Compound	Method	Remark	Site-exchange rate per path with a top-layer atom, 25 °C [s⁻¹]	Site-exchange rate per path with a top-layer atom, 100 °C [s⁻¹]	Site-exchange rate per path with a top-layer atom, 250 °C [s⁻¹]	Site-exchange rate per path with a top-layer atom, 400 °C [s⁻¹]
single Ru adatom on the Cu_0.75Ir_0.25 top layer of Cu(100)	transition-state theory on r2SCAN+rVV10	not checked against measurements; the adatom is metastable, as it's lower once it enters or rearranges the surface; the added element's arrangement is assumed; the prefactor is assumed, and may be tenfold off	1100	91000	1.4e+07	2.3e+08